formula & symmetry & system & experiment & functional & remark & ionization potential [eV] \\
\hline
InAl2Sb3 & P3m1 & (11-20) surface, 6.7 Å film & - & DFT (PBE) & - & 4.81 \\
altaite (PbTe) & - & (110) facet, 11.4 Å thin film & PbTe (Fm-3m): ionisation energy = 5 eV (photoemission threshold) & DFT (r2SCAN) & - & 4.64 \\
BiSbTe$_3$ & R3m & free-standing 2D crystal, number of layers: 3 & - & PBE+D3(BJ) & doubtful & 4.80 \\
MgHgSeTe & R3m & (11-20) surface, 4.4 Å film & - & DFT (PBE) & - & 5.57 \\
rutile HfO$_2$(110) & - & 6.9 Å thin film & - & DFT (PBE) & - & 7.44 \\
HfS$_5$SeSn$_2$ & Cm & free-standing 2D crystal, number of layers: 2 & - & DFT (LDA) & - & 6.25 \\
ordered HgS$_{0.5}$Se$_{0.5}$(10$\bar{1}$0) & P6$_3$mc & 7.5 Å thin film & - & DFT (PBE) & - & 5.48 \\
ordered KCl$_{0.6}$Br$_{0.4}$(100) & C2/m & 19.9 Å thin film & - & DFT (r2SCAN) & - & 6.56 \\
BGaP$_2$(11$\bar{2}$0) & R3m & 7.0 Å thin film & - & DFT (LDA) & - & 5.57 \\
thorite (O$_4$SiTh) & - & (110) facet, 7.6 Å thin film & - & r2SCAN+D3(BJ)-ATM & - & 7.23 \\
Br$_2$Pb & P6$_3$mc & free-standing 2D crystal, number of layers: 3 & - & DFT (LDA) & doubtful & 7.09 \\
ordered Sn$_{0.5}$Ge$_{0.5}$Se$_{0.5}$Te$_{0.5}$(11$\bar{2}$0) & R3m & 6.3 Å thin film & - & DFT (LDA) & - & 4.74 \\